compound, symmetry, system, theory, result, experimental value
half-Heusler MnNiAs(110) surface, -, 4.0 Å film, SevenNet-0 (machine-learned potential), surface energy σ 1.2 J m⁻², -
BeAgGaS3(100) surface, P-1, 14.6 Å film, LDA, E_vac − E_CBM 5.5 eV, -
Cs3NbAl2C3(10-10) surface, P-62m, 5.4 Å film, optB88-vdW, work function Φ 1.7 eV, -
HfMoAs4, Cm, "(010) surface, 5.0 Å film", PBEsol, work function Φ 4.3 eV, -
molybdenum mononitride (MoN), P63/mmc, "(10-10) surface, 12.4 Å film", PBEsol, work function Φ 4.7 eV, MoN (phase not stated): work function 5.33 eV (capacitor top electrode material)
bcc molybdenum(111) surface, -, 9.9 Å film, PBEsol, N(E) within ~0.2 eV of EF 0.736 states/eV per atom, -
ottemannite tin sesquisulfide(010) surface, -, 7.6 Å film, HSE06@PBE, computed Eg^dir 2.515 eV, -
PtCu2, Immm, "nickel replacing platinum, 20% Ni", PBE, lattice parameter a 2.677 Å; cell parameter along the b axis 3.673 Å; unit-cell parameter c 7.891 Å; average nearest-neighbor distance at the 12-coordinate dopant site 2.597 Å; ΔV_atom/V_atom -2.561 %, -
NiTiCl6, R3, "sheet, 1 layer", LDA, E_vac − E_VBM 7.0 eV, -
Ga2PAs, P3m1, -, PBE+D3, mean atomic volume 22 A^3/atom, -
InGaP2, Pmc21, -, PBEsol+D3(BJ), computed energy gap 0.8 eV, InGaP2 (phase not stated): band gap 1.83 eV (p-type layer in tandem cell)
NiAl2, P-3m1, "cadmium replacing aluminum, 25% Cd", rSCAN, N(E) within ~0.4 eV of EF 0.431 states/eV per atom, -